Compound & Space group & System & Functional & Remark & Result \\
\hline
the transition state of the gas-phase protolysis SiH2Cl2 + N2H4 → SiHCl2NHNH2 + H2 & - & singlet path & ωB97X-D3(BJ) & - & r(Si–H) for the bond being broken 1.80 Å; Mayer bond order of the breaking Si–H bond 0.51; r(H–N) for the bond being broken 1.25 Å; Mayer bond order of the breaking H–N bond 0.44; r(Si–N) for the bond being formed 1.84 Å; Mayer bond order of the forming Si-N bond 0.88 \\
diamond-cubic germanium & Fd-3m, No. 227 & substitutional vanadium atom, q = -1, S = 2/2, without phonon–carrier scattering, n_def = 1×10²⁰ cm⁻³ & PBEsol (partly with r2SCAN force constants) + T-matrix and Boltzmann transport & the same calculation in r2SCAN missed its lab check on dopants that give free carriers; leaves out scattering by the defect's spin or reorientation; from a small supercell, whose images affect the defect strongly; the host's gap nearly or wholly closes in this functional & mean defect scattering rate of 0.5 THz phonons 0.13 ns⁻¹; mean defect scattering rate of 1 THz phonons 3.0 ns⁻¹; mean defect scattering rate of 1.5 THz phonons 59 ns⁻¹; mean defect scattering rate of 2 THz phonons 120 ns⁻¹; mean defect scattering rate of 3 THz phonons 63 ns⁻¹; mean defect scattering rate of 4 THz phonons 4.9 ns⁻¹ \\